DFT results

Q: What does PW91 give for Ca3Zr3Sn2C2 [P-4m2] (-0.5% biaxial strain in the (100) plane)?
A: The D(E) averaged from about 0.2 eV below to about 0.2 eV above EF is 0.504 states/eV per atom.

Q: What does r²SCAN give for monoclinic PtNi₃GeSi₃ [Pm, monoclinic] (biaxially strained by +1.5% in the (001) plane)?
A: The D(E) averaged from about 0.2 eV below to about 0.2 eV above EF is 0.251 states/eV per atom.

Task: estimate the SCAN result for cubic intermetallic CaIn₂ [Fd3̄m, cubic].
Answer: D(E) averaged from about 0.2 eV below to about 0.2 eV above EF 0.459 states/eV per atom

Q: What does GGA-PBEsol give for CrBiMoSb3 [Pm] (-1.2% uniaxial strain along [100])?
A: The D(E) averaged from about 0.2 eV below to about 0.2 eV above EF is 0.821 states/eV per atom, the spin polarization ratio near the Fermi energy is -19.13 %, the largest on-site spin moment is 2.574 μ_B, the energy difference ΔE with respect to the unstrained lattice is 0.968 meV atom⁻¹ and the axial stress under uniaxial loading (tensile positive) is -1.121 GPa.

Task: estimate the GGA-PBE result for rhombohedral Ti₂CSi [R3̄m, rhombohedral] (biaxially strained by -0.8% in the (0001) plane).
Answer: D(E) averaged from about 0.2 eV below to about 0.2 eV above EF 0.460 states/eV per atom and average Fermi velocity 4.075 10⁵ m/s

Q: What does optB88-vdW give for HfTiN [Cmmm]?
A: The D(E) averaged from about 0.2 eV below to about 0.2 eV above EF is 0.456 states/eV per atom.

Task: estimate the DFT-LDA result for W3Re [Immm] (+4.5% uniaxial strain along [001], other dimensions held).
Answer: D(E) averaged from about 0.2 eV below to about 0.2 eV above EF 0.674 states/eV per atom and average Fermi velocity 5.926 10⁵ m/s

Q: What does AM05 give for rock-salt AgF [Fm-3m] (remark: doubtful)?
A: The D(E) averaged from about 0.2 eV below to about 0.2 eV above EF is 0.192 states/eV per atom.

Q: What does GGA-PBE give for monoclinic vanadium molybdenum niobium oxide VMoNbO₆ [Cm, monoclinic] (remark: doubtful)?
A: The D(E) averaged from about 0.2 eV below to about 0.2 eV above EF is 0.286 states/eV per atom and the spin polarization ratio near the Fermi energy is 94.42 %.

Q: What does GGA-PBEsol give for tetragonal rhenium boride Re₂B [I4/mcm, tetragonal]?
A: The D(E) averaged from about 0.2 eV below to about 0.2 eV above EF is 0.417 states/eV per atom.

Q: What does r²SCAN give for ThCo2H2 [P6/mmm]?
A: The D(E) averaged from about 0.2 eV below to about 0.2 eV above EF is 0.670 states/eV per atom.

Task: estimate the GGA-PBEsol result for trigonal niobium molybdenum nitride NbMoN₂ [P3m1, trigonal] (sheared by +0.75% between the [11̄00] and [0001] axes).
Answer: D(E) averaged from about 0.2 eV below to about 0.2 eV above EF 0.321 states/eV per atom

Task: estimate the GGA-PBEsol result for rhombohedral KTiPBr [R3m, rhombohedral].
Answer: D(E) averaged from about 0.2 eV below to about 0.2 eV above EF 0.505 states/eV per atom, average Fermi velocity 0.963 10⁵ m/s, spin polarization ratio near the Fermi energy 91.28 % and largest on-site spin moment 0.767 μ_B

Task: estimate the GGA-PBEsol result for orthorhombic platinum germanide Pt₃Ge₂ [Cmcm, orthorhombic] (under uniaxial strain of -2.4% in the [010] direction).
Answer: D(E) averaged from about 0.2 eV below to about 0.2 eV above EF 0.399 states/eV per atom, energy difference ΔE with respect to the unstrained lattice 4.210 meV atom⁻¹ and axial stress under uniaxial loading (tensile positive) -3.277 GPa

Q: What does GGA-PBEsol give for trigonal titanium molybdenum nitride Ti₂MoN₃ [P3̄m1, trigonal] (at a pressure of 1.5 GPa)?
A: The D(E) averaged from about 0.2 eV below to about 0.2 eV above EF is 0.500 states/eV per atom.

Q: What does WC give for tetragonal HfTiCN [P4/mmm, tetragonal] (lattice parameters set to HfZrCN values)?
A: The D(E) averaged from about 0.2 eV below to about 0.2 eV above EF is 0.322 states/eV per atom and the average Fermi velocity is 6.252 10⁵ m/s.

Task: estimate the GGA-PBE result for orthorhombic InSbPAs [Pmm2, orthorhombic].
Answer: D(E) averaged from about 0.2 eV below to about 0.2 eV above EF 0.195 states/eV per atom

Q: What does vdW-DF give for PdPtNi2 [P4mm]?
A: The D(E) averaged from about 0.2 eV below to about 0.2 eV above EF is 1.407 states/eV per atom, the average Fermi velocity is 2.645 10⁵ m/s, the spin polarization ratio near the Fermi energy is -59.08 % and the largest on-site spin moment is 0.743 μ_B.

Q: What does GGA-PBEsol give for an isolated sheet of niobium molybdenum oxide NbMoO₄ (in-plane εxx = εyy = +2.4%)?
A: The D(E) averaged from about 0.2 eV below to about 0.2 eV above EF is 0.307 states/eV per atom, the energy difference ΔE with respect to the unstrained lattice is 25.09 meV atom⁻¹ and the mean in-plane 2D stress (positive = tensile) is 6.854 N/m.

Q: What does optB88-vdW give for tetragonal bismuth ruthenium vanadium oxide Bi₂RuVO₆ [P4/mmm, tetragonal]?
A: The D(E) averaged from about 0.2 eV below to about 0.2 eV above EF is 0.607 states/eV per atom, the spin polarization ratio near the Fermi energy is 59.94 % and the largest on-site spin moment is 1.012 μ_B.

Task: estimate the rev-vdW-DF2 result for hexagonal tungsten rhenium telluride WReTe₄ [P6̄m2, hexagonal] (at a pressure of 1.5 GPa).
Answer: D(E) averaged from about 0.2 eV below to about 0.2 eV above EF 0.611 states/eV per atom

Task: estimate the GGA-PBE result for orthorhombic ordered Ta₀.₅Nb₀.₅WMo [Amm2, orthorhombic].
Answer: D(E) averaged from about 0.2 eV below to about 0.2 eV above EF 0.477 states/eV per atom

Q: What does GGA-PBE give for trigonal tantalum niobium carbide TaNb₂C₃ [P3̄m1, trigonal] (biaxially strained by +0.8% in the (0001) plane)?
A: The D(E) averaged from about 0.2 eV below to about 0.2 eV above EF is 0.349 states/eV per atom, the energy difference ΔE with respect to the unstrained lattice is 2.350 meV atom⁻¹ and the mean biaxial stress (tension positive) is 4.638 GPa.

Q: What does LDA (VWN) give for WHfS2Te2 [P-6m2]?
A: The D(E) averaged from about 0.2 eV below to about 0.2 eV above EF is 0.499 states/eV per atom.

Q: What does GGA-PBEsol give for Pd2Ni2GeSi3 [Pm] (+1% biaxial strain in the (001) plane, other dimensions held)?
A: The D(E) averaged from about 0.2 eV below to about 0.2 eV above EF is 0.327 states/eV per atom, the energy difference ΔE with respect to the unstrained lattice is 3.118 meV atom⁻¹ and the mean biaxial stress (tension positive) is 3.676 GPa.

Q: What does r2SCAN+rVV10 give for orthorhombic intermetallic RuCoNi₃Al₅ [Amm2, orthorhombic] (under uniaxial strain of +3% in the [010] direction)?
A: The D(E) averaged from about 0.2 eV below to about 0.2 eV above EF is 0.350 states/eV per atom, the spin polarization ratio near the Fermi energy is -10.88 % and the largest on-site spin moment is 1.126 μ_B.

Q: What does DFT-LDA give for PtSeTe [P3m1] (-3.6% biaxial strain in the (10-10) plane)?
A: The D(E) averaged from about 0.2 eV below to about 0.2 eV above EF is 0.349 states/eV per atom.

Q: What does r2SCAN+rVV10 give for Ta2NbN3 [P-6] (-0.5% biaxial strain in the (10-10) plane) (remark: doubtful)?
A: The D(E) averaged from about 0.2 eV below to about 0.2 eV above EF is 0.091 states/eV per atom.

Task: estimate the DFT-LDA result for an isolated sheet of titanium tin selenide TiSnSe₄ (in-plane εxx = εyy = -0.75%).
Answer: D(E) averaged from about 0.2 eV below to about 0.2 eV above EF 0.207 states/eV per atom, energy difference ΔE with respect to the unstrained lattice 1.127 meV atom⁻¹ and mean in-plane 2D stress (positive = tensile) -0.650 N/m

Task: estimate the GGA-PBE result for LaCa [P4/mmm].
Answer: D(E) averaged from about 0.2 eV below to about 0.2 eV above EF 1.579 states/eV per atom and average Fermi velocity 3.156 10⁵ m/s

Q: What does DFT-LDA give for rhombohedral intermetallic Li₂PtPdZn₄ [R3̄m, rhombohedral] (-3% strain along [112̄0], no Poisson relaxation)?
A: The D(E) averaged from about 0.2 eV below to about 0.2 eV above EF is 0.293 states/eV per atom, the energy difference ΔE with respect to the unstrained lattice is 8.284 meV atom⁻¹ and the axial stress under uniaxial loading (tensile positive) is -6.624 GPa.

Q: What does rSCAN give for orthorhombic intermetallic NiRu₂ [Immm, orthorhombic]?
A: The D(E) averaged from about 0.2 eV below to about 0.2 eV above EF is 0.930 states/eV per atom and the average Fermi velocity is 3.939 10⁵ m/s.